We ran r2SCAN on a sulfur vacancy defect neighboring a hydrogen interstitial defect in 2H-tungsten(IV) sulfide [P6_3/mmc] (2H polytype, at the measured lattice, charge +1, atom: S with 3 W at 2.39 to 2.41 Å, 4.0 Å from the defect) and found that its S Bader charge q (ground state) is -0.64 e and its S Bader charge variation ΔQ with respect to the perfect lattice is 0.04 e.
We ran r2SCAN on r2SCAN+rVV10 geometries on an S atom (in C6H5S; bonded to C, and to 2 Ru of the surface) of reacted PhSH (split into C6H5S (on Ru) and H (on Ru)) on clean Ru(0001) surface (0.99 nm⁻² coverage) (remark: other products may be lower) and found that its ground-state QTAIM charge of S is -0.18 e, its atoms-in-molecules (AIM) charge on S with the core vacancy present and its charge counted is -0.23 e and its Bader electrons gained by the adsorbate upon core-hole creation (overestimates the charge transfer) is 0.88.
When a chlorine atom occupying a sulfur lattice site neighboring a hydrogen interstitial defect in 2H-molybdenum(IV) sulfide [P6_3/mmc] (2H stacking, cell parameters taken from experiment, defect charge 0) is calculated with r2SCAN, the mean Bader charge on 2 S atoms at 3.6 Å from the defect centre is -0.62 e, the mean Bader charge on 2 Mo atoms at 3.9 Å from the defect centre is 1.24 e, the mean Bader charge on 2 S atoms at 4.5 Å from the defect centre is -0.64 e, the q_Bader(S) for one atom 4.6 Å from the defect center is -0.60 e and the mean Bader charge on 2 Mo atoms at 4.9 Å from the defect centre is 1.23 e.